{"compound": "Au4O3S3", "space_group": "C2, no. 5", "system": "(001) in-plane biaxial strain of +1%", "method": "DFT (LDA)", "remark": "doubtful: the gap is so narrow that the bands may be inverted", "effective mass of electrons [m0]": 0.51}
{"compound": "HfGeSi2O8", "space_group": "Immm, no. 71", "system": "fixed HfSnSi2O8 cell", "method": "LAK", "effective mass of electrons [m0]": 0.34}
{"compound": "ZnCdSc4Se8", "space_group": "C2, no. 5", "method": "DFT-PBE", "effective mass of electrons [m0]": 1.32}
{"compound": "InGaN2", "space_group": "P3m1, no. 156", "method": "DFT-PBEsol", "effective mass of electrons [m0]": 0.05}
{"compound": "Sc2InAlN4", "space_group": "R-3m, no. 166", "system": "(0001) in-plane biaxial strain of -1.2%", "method": "DFT-PBEsol", "effective mass of electrons [m0]": 0.50}
{"compound": "Mg2TiSiO6", "space_group": "Cm, no. 8", "method": "AM05", "effective mass of electrons [m0]": 1.68}
{"compound": "SiO2", "space_group": "Fddd", "measured": "SiO2 (amorphous): electron mass 0.5 m_e (film, tunnelling effective mass, thermally grown thin oxide, Fowler-Nordheim tunnelling)", "method": "DFT (LDA)", "effective mass of electrons [m0]": 0.52}
{"compound": "W4SSe6Te", "space_group": "Cm, no. 8", "system": "(100) in-plane biaxial strain of -0.75%", "method": "rev-vdW-DF2", "remark": "doubtful", "effective mass of electrons [m0]": 0.47}
{"compound": "lanthanum niobate", "space_group": "Cmmm, no. 65", "system": "fixed YNbO4 cell", "method": "RPBE", "effective mass of electrons [m0]": 0.80}
{"compound": "CdZnSe2", "space_group": "P63mc, no. 186", "method": "DFT-PBEsol", "effective mass of electrons [m0]": 0.07}
{"compound": "B-tantalum pentoxide", "method": "r2SCAN+rVV10", "effective mass of electrons [m0]": 1.97}
{"compound": "Zr2TiGeO8", "space_group": "Cm, no. 8", "method": "LAK", "effective mass of electrons [m0]": 1.63}
{"compound": "cubic cesium tin bromide", "space_group": "Pm-3m, no. 221", "method": "DFT-PBEsol", "effective mass of electrons [m0]": 0.09}
{"compound": "Pb3SnO4", "space_group": "Pm, no. 6", "method": "DFT (LDA)", "remark": "doubtful: the k-points may have missed a band edge, or a crossing of bands", "effective mass of electrons [m0]": 0.46}
{"compound": "Y3NbO7", "space_group": "Cmmm, no. 65", "system": "at p = 10 GPa", "method": "GLLB-SC", "remark": "doubtful", "effective mass of electrons [m0]": 1.09}
{"compound": "GaAlN2", "space_group": "R3m, no. 160", "method": "DFT (r2SCAN)", "effective mass of electrons [m0]": 0.24}
{"compound": "ZrTiO4", "space_group": "Cm", "system": "+3% biaxial strain in the (001) plane, other dimensions held", "method": "DFT-PBEsol", "effective mass of electrons [m0]": 0.71}
{"compound": "Sn3N4", "space_group": "I-43d", "system": "at 15 GPa", "method": "rSCAN", "effective mass of electrons [m0]": 0.13}
{"compound": "Pb2HfSnO6", "space_group": "P4/mmm, no. 123", "method": "DFT (r2SCAN)", "effective mass of electrons [m0]": 0.31}
{"compound": "HfZrTi2O8", "space_group": "C222", "system": "+0.8% uniaxial strain along [001]", "method": "DFT-PBE", "remark": "doubtful", "effective mass of electrons [m0]": 0.74}
{"compound": "K2SiO3", "space_group": "Cmc21", "method": "DFT (r2SCAN)", "remark": "doubtful", "effective mass of electrons [m0]": 0.48}
{"compound": "Ba2LaNbO6", "space_group": "C2/m, no. 12", "system": "(001) in-plane biaxial strain of -3.6%", "method": "DFT-PBE", "remark": "doubtful", "effective mass of electrons [m0]": 0.80}
{"compound": "cotunnite-type strontium hydride", "system": "(001) in-plane biaxial strain of -2.4%", "method": "DFT-PBE", "effective mass of electrons [m0]": 0.59}
{"compound": "rutile-type zirconia", "method": "revTPSS", "remark": "doubtful", "effective mass of electrons [m0]": 0.80}
{"compound": "ScNbO4", "space_group": "P-4m2", "method": "AM05", "remark": "doubtful", "effective mass of electrons [m0]": 0.60}
{"compound": "KSrCO3F", "space_group": "P-6m2", "system": "-0.75% uniaxial strain along [0001]", "method": "DFT (r2SCAN)", "effective mass of electrons [m0]": 0.61}
{"compound": "Na2KS3", "space_group": "Amm2", "method": "DFT-PBE", "effective mass of electrons [m0]": 0.50}
{"compound": "CsNbWO6", "space_group": "Imma, no. 74", "system": "(100) in-plane biaxial strain of +1.5%", "method": "DFT-PBE", "effective mass of electrons [m0]": 0.81}
{"compound": "InGaSe2", "system": "sheet", "method": "GLLB-SC", "effective mass of electrons [m0]": 0.20}
{"compound": "anatase hafnium oxide", "method": "DFT-PBE", "effective mass of electrons [m0]": 0.60}
{"compound": "WMo2S4Se2", "space_group": "P3m1, no. 156", "system": "+2.25% uniaxial deformation along [1-100], cell otherwise fixed", "method": "DFT-PBE", "effective mass of electrons [m0]": 0.60}
{"compound": "18R-ZnS", "space_group": "R3m", "measured": "ZnS (phase not stated): electron mass 0.28 m_e (300 K)", "method": "mBJ", "effective mass of electrons [m0]": 0.27}